Calculated properties

Task: estimate the DFT-PBE result for SmV10Mo2 (Immm).
Answer: cell length a 5.117 angstrom, lattice parameter b 8.828 angstrom and cell length c 8.902 angstrom

Q: What does DFT-PBEsol give for Pd3Ni3GeSi2 (P-6)?
A: The cell length a is 6.150 angstrom, the cell length c is 3.463 angstrom, the mass per unit volume is 9.139 g/cm³, the average nearest-neighbour interatomic distance is 2.368 angstrom, the minimum distance from Ni to its nearest neighbors is 2.317 angstrom and the longest Ni bond length in the first coordination shell is 2.349 angstrom.

Task: estimate the DFT-PBE result for N3 Nb1 Ti2 (No. 71).
Answer: cell length a 3.037 angstrom, lattice parameter b 4.312 angstrom, cell length c 9.169 angstrom, mass per unit volume 6.379 g/cm³, average nearest-neighbour interatomic distance 2.128 angstrom and minimum distance from N to its nearest neighbors 2.118 angstrom

Measurements on Mn (α, body-centered cubic, I-43m) find a density of 7.44 g/cm³.
Q: What does DFT-PBEsol give for Mn (P4132)?
A: The cell length a is 5.942 angstrom, the mass per unit volume is 8.695 g/cm³ and the average nearest-neighbour interatomic distance is 2.327 angstrom.